{"formula": "gas-phase reaction Ru(cymene)(tmm) → Ru(cymene) + tmm", "case": "cymene: p-cymene, tmm: trimethylenemethane", "xc": "PBE0-D3(BJ)", "remark": "not checked against measurements; a species has a lower, rearranged form", "reaction enthalpy at 298 K [kJ/mol]": 472.7, "reaction entropy at 298 K and 1 bar [J/(mol K)]": 219}
{"formula": "the gas-phase reaction Si(OCH3)3(CH2CH2CH3) + Si(O)(OSiH3)3 → Si(OCH3)3(CHCH2CH3) + Si(OH)(OSiH3)3", "case": "second reactant: a molecular model of a non-bridging oxygen, which is an Si-O radical; surface modeled: silica", "xc": "PBE0-D3(BJ)//ωB97X-D3(BJ)", "remark": "not checked against measurements", "reaction enthalpy at 298 K [kJ/mol]": -102.8}
{"formula": "gas-phase reaction Al(iPr-amd)Cl2 → Al(CH3)Cl2 + CH3CH(CH3)NC(CH3)NCHCH3", "case": "iPr-amd: N,N'-diisopropylacetamidinate", "xc": "CCSD(T)//PBE0-D3(BJ)", "remark": "not checked against measurements", "reaction enthalpy at 298 K [kJ/mol]": 284.8}
{"formula": "the gas-phase reaction Al(dmap)Cl2 → AlCl2 + dmap", "case": "dmap: 1-dimethylamino-2-propoxide", "xc": "ωB97M-V//PBE0-D3(BJ)", "remark": "not checked against measurements", "reaction enthalpy at 298 K [kJ/mol]": 607.8}
{"formula": "gas-phase reaction HfEt4 → HfHEt3 + C2H4", "xc": "PBE0-D3(BJ)", "remark": "not checked against measurements", "reaction enthalpy at 298 K [kJ/mol]": 138.7, "reaction entropy at 298 K and 1 bar [J/(mol K)]": 137}
{"formula": "gas-phase reaction AlBrCl2 → AlCl2 + Br", "xc": "PBE0-D3(BJ)", "remark": "not checked against measurements", "reaction enthalpy at 298 K [kJ/mol]": 401.5, "reaction entropy at 298 K and 1 bar [J/(mol K)]": 131}
{"formula": "gas-phase reaction Al(dmap)(CH3)2 → Al(dmap) + C2H6", "case": "dmap: 1-dimethylamino-2-propoxide", "xc": "ωB97M-V//PBE0-D3(BJ)", "remark": "not checked against measurements", "reaction enthalpy at 298 K [kJ/mol]": 167.6}
{"formula": "gas-phase reaction Al(CH3CH(CH2)CH3)2I → Al(CH3CH(CH2)CH3)2 + I", "xc": "ωB97M-V//PBE0-D3(BJ)", "remark": "not checked against measurements", "reaction enthalpy at 298 K [kJ/mol]": 367.3}
{"formula": "gas-phase reaction Ta(NEtMe)5 + NH3 → Ta(NH2)(NEtMe)4 + HNEtMe", "xc": "PBE0-D3(BJ)", "remark": "not checked against measurements", "reaction enthalpy at 298 K [kJ/mol]": -7.8, "reaction entropy at 298 K and 1 bar [J/(mol K)]": 55}
{"formula": "gas-phase reaction IrO2 → Ir + O2", "xc": "r²SCAN+rVV10//PBE0-D3(BJ)", "remark": "not checked against measurements; spin-orbit coupling is treated only roughly", "reaction enthalpy at 298 K [kJ/mol]": 478.6}
{"formula": "gas-phase ligand exchange Cu(P(CH3)3)Cp + AlH3 → CuH(P(CH3)3) + AlH2Cp", "xc": "PBE0-D3(BJ)//ωB97X-D3(BJ)", "remark": "not checked against measurements", "reaction enthalpy at 298 K [kJ/mol]": 27.0}
{"formula": "gas-phase reaction Ru(cyclo[CHCHCHCHN])(EtCp) + Si(OH)(OSiH3)3 → Ru(EtCp)(OH) + Si(OSiH3)3(cyclo[NCHCHCHCH])", "case": "second reactant: a molecular model of a lone silanol; surface modeled: silica", "xc": "PW6B95-D3(BJ)//ωB97X-D3(BJ)", "remark": "not checked against measurements", "reaction enthalpy at 298 K [kJ/mol]": 220.4}
{"formula": "gas-phase reaction IrI3 + H2 → IrHI2 + HI", "xc": "PBE0-D3(BJ)", "remark": "not checked against measurements; a ground state's spin is unsure", "reaction enthalpy at 298 K [kJ/mol]": 27.3, "reaction entropy at 298 K and 1 bar [J/(mol K)]": 29}
{"formula": "gas-phase reaction MoHCl3(PMe3)2 → MoCl2(PMe3)2 + HCl", "xc": "r²SCAN-D4//PBE0-D3(BJ)", "remark": "not checked against measurements; a ground state's spin is unsure", "reaction enthalpy at 298 K [kJ/mol]": 175.3}
{"formula": "protolytic elimination of CH₃CHCH₂ from Rh(CH₂CHCH₂)(CO)₂ + CH₃OH to form Rh(CH₃O)(CO)₂ in the gas phase", "xc": "ωB97M-V//ωB97X-D3(BJ)", "remark": "this method missed its lab check on transition metals' reaction enthalpies", "reaction enthalpy at 298 K [kJ/mol]": 110.1, "Gibbs energy of reaction at 100 °C and 1 bar [kJ/mol]": 96.6, "Gibbs energy of reaction at 200 °C and 1 bar [kJ/mol]": 93.4, "Gibbs energy of reaction at 300 °C and 1 bar [kJ/mol]": 90.3, "Gibbs energy of reaction at 400 °C and 1 bar [kJ/mol]": 87.3}
{"formula": "gas-phase ligand-exchange reaction CrO₂Cl₂ + Si₂H₆ → CrH(O)₂Cl + SiH₃SiH₂Cl", "xc": "ωB97M-V//ωB97X-D3(BJ)", "remark": "not checked against measurements; a species has a lower, rearranged form", "reaction enthalpy at 298 K [kJ/mol]": -12.4, "Gibbs energy of reaction at 100 °C and 1 bar [kJ/mol]": -22.2, "Gibbs energy of reaction at 200 °C and 1 bar [kJ/mol]": -24.7, "Gibbs energy of reaction at 300 °C and 1 bar [kJ/mol]": -27.0, "Gibbs energy of reaction at 400 °C and 1 bar [kJ/mol]": -29.4}
{"formula": "gas-phase reaction SiH3(NSi2H6) + NH3 → SiH2(NH2)(NSi2H6) + H2", "case": "NSi2H6: disilylamido", "xc": "r²SCAN-D4//PBE0-D3(BJ)", "reaction enthalpy at 298 K [kJ/mol]": -57.3}
{"formula": "gas-phase reaction Y(NEtMe)3 → YH(NEtMe)2 + MeN=CHMe", "xc": "PBE0-D3(BJ)", "remark": "not checked against measurements", "reaction enthalpy at 298 K [kJ/mol]": 180.5, "reaction entropy at 298 K and 1 bar [J/(mol K)]": 195}
{"formula": "gas-phase reaction Al(hfac)Cl2 → Al(CF3C(O)CHCO)Cl2 + CF3", "case": "hfac: hexafluoroacetylacetonate", "xc": "CCSD(T)//PBE0-D3(BJ)", "remark": "not checked against measurements", "reaction enthalpy at 298 K [kJ/mol]": 394.8}
{"formula": "gas-phase reaction Zr(MeCp)2Me(OMe) + NH3 → Zr(MeCp)2(NH2)(OMe) + CH4", "xc": "ωB97M-V//PBE0-D3(BJ)", "remark": "not checked against measurements", "reaction enthalpy at 298 K [kJ/mol]": -88.1, "Gibbs energy of reaction at 298 K and 1 bar [kJ/mol]": -85, "Gibbs energy of reaction at 500 K and 1 bar [kJ/mol]": -83, "Gibbs energy of reaction at 700 K and 1 bar [kJ/mol]": -81}
{"formula": "the gas-phase reaction HfI4 + Si(OH)(OSiH3)3 → Hf(OH)I3 + SiI(OSiH3)3", "case": "second reactant: a molecular model of a lone silanol; surface modeled: silica", "xc": "CCSD(T)//ωB97X-D3(BJ)", "remark": "not checked against measurements", "reaction enthalpy at 298 K [kJ/mol]": 35.5}
{"formula": "the gas-phase reaction Bi(vinyl)3 → BiH(vinyl)2 + C2H2", "xc": "CCSD(T)//PBE0-D3(BJ)", "remark": "not checked against measurements", "reaction enthalpy at 298 K [kJ/mol]": 150.6}
{"formula": "gas-phase abstraction Al(CH3CH(CH3)O)(CH3)2 + CH3 → Al(CH3C(CH3)O)(CH3)2 + CH4", "xc": "PBE0-D3(BJ)//ωB97X-D3(BJ)", "reaction enthalpy at 298 K [kJ/mol]": -59.4}
{"formula": "gas-phase reaction CHCCHCHCHO → CHCHCCH + HCO", "xc": "r²SCAN+rVV10//PBE0-D3(BJ)", "remark": "not checked against measurements", "reaction enthalpy at 298 K [kJ/mol]": 399.1}
{"formula": "gas-phase reaction Al(Me-amd)I2 → Al(CH3)I2 + CH3NCNCH3", "case": "Me-amd: N,N'-dimethylacetamidinate", "xc": "CCSD(T)//PBE0-D3(BJ)", "remark": "not checked against measurements", "reaction enthalpy at 298 K [kJ/mol]": 286.0}
{"formula": "gas-phase ligand exchange RhCp(CO)2 + AlH3 → RhH(CO)2 + AlH2Cp", "xc": "ωB97M-V//ωB97X-D3(BJ)", "remark": "not checked against measurements", "reaction enthalpy at 298 K [kJ/mol]": 88.0, "Gibbs energy of reaction at 100 °C and 1 bar [kJ/mol]": 71.4, "Gibbs energy of reaction at 200 °C and 1 bar [kJ/mol]": 66.8, "Gibbs energy of reaction at 300 °C and 1 bar [kJ/mol]": 62.2, "Gibbs energy of reaction at 400 °C and 1 bar [kJ/mol]": 57.6}
{"formula": "the gas-phase protolysis Si(CH3)3(N(CH3)2) + N2H4 → Si(CH3)3(NHNH2) + HN(CH3)2", "xc": "PBE0-D3(BJ)//ωB97X-D3(BJ)", "reaction enthalpy at 298 K [kJ/mol]": -2.2}
{"formula": "gas-phase reaction GaMe2(NHiPr) → GaHMe2 + HN=CMe2", "xc": "PBE0-D3(BJ)", "remark": "not checked against measurements", "reaction enthalpy at 298 K [kJ/mol]": 133.8, "reaction entropy at 298 K and 1 bar [J/(mol K)]": 173}
{"formula": "gas-phase reaction GeBr4 + HF → GeFBr3 + HBr", "xc": "ωB97M-V//PBE0-D3(BJ)", "reaction enthalpy at 298 K [kJ/mol]": 12.9, "Gibbs energy of reaction at 298 K and 1 bar [kJ/mol]": 8, "Gibbs energy of reaction at 500 K and 1 bar [kJ/mol]": 3, "Gibbs energy of reaction at 700 K and 1 bar [kJ/mol]": -1}
{"formula": "gas-phase conversion of MoO₂I₂ to MoO₂(SiH₃)I via silylation by SiH₄ with release of HI", "xc": "PW6B95-D3(BJ)//ωB97X-D3(BJ)", "remark": "not checked against measurements; a species has a lower, rearranged form", "reaction enthalpy at 298 K [kJ/mol]": 116.5}
{"formula": "gas-phase oxidative addition RhCp(CO) + Si2H6 → Rh(SiH3)2Cp(CO)", "xc": "PBE0-D3(BJ)//ωB97X-D3(BJ)", "remark": "the same calculation in ωB97M-V missed its lab check on transition metals' reaction enthalpies", "reaction enthalpy at 298 K [kJ/mol]": -262.7}
{"formula": "gas-phase reaction SeHI → Se + HI", "xc": "PBE0-D3(BJ)", "remark": "not checked against measurements; spin-orbit coupling is treated only roughly", "reaction enthalpy at 298 K [kJ/mol]": 198.3, "reaction entropy at 298 K and 1 bar [J/(mol K)]": 100}